DFT results

Formula & Case & Theory & Remark & N$_{s}$↑ − N$_{s}$↓ in the atom's PAW sphere [electrons] & on-site p spin magnetisation within the PAW radius [electrons] & d-orbital spin population in the atom's PAW sphere [electrons] \\
\hline
a-InGaZnO$_{4}$ (cooling rate 3 K/ps) & In atom (neighbours O at 2.09, 2.20, 2.25, 2.28 and 2.28 Å; nearest metal Ga at 3.07 Å; 2.06 Å from the defect) with the most spin in its sphere at an O vacancy (charge +1; the missing O was bonded to 3 In and 1 Zn; nearest metals In at 2.1 Å, Zn at 2.2 Å, In at 2.6 Å, In at 3.1 Å and In at 3.3 Å) & LAK on r²SCAN geometries & a learned potential made the glass; it may ionize in a larger cell; this form is never the stable one in HSE06 & 0.093 & 0.039 & 0.001 \\